formula  space group  theory  result
LiAuMn  I4mm, tetragonal  PBEsol  volume 14.9 Å³/atom
Bi$_{3}$Ba$_{4}$LiO$_{12}$  Im$\bar{3}$m, cubic  evGW@r2SCAN  calculated smallest direct gap 2.505 eV; median energy of the optical transitions 9.200 eV